Computed values

The etch step *GaCl2 + *N + HF(g) + H2O(g) → *GaCl2-F + *N-H + H2O(g), where F is shared with Ga (HF splitting its H-F bond over GaCl2 and N, with H2O as the proton's relay) on Cl-covered GaN(0001) having three Cl atoms for each four uppermost Ga (in-plane supercell area: 1.05 nm2) was studied in r2SCAN+rVV10 (remark: other bonds change too; the polar slab has an unscreened field), where its zero-point correction to the co-adsorption energy of both molecules before reaction equals 0.17 eV.